NSOF7 (P1)
functional: the Bethe-Salpeter equation for an X-ray absorption spectrum (on r²SCAN's bands)
BSE-calculated cross-section σ at the first peak of the nitrogen K-edge NEXAFS spectrum: 8.15 Mb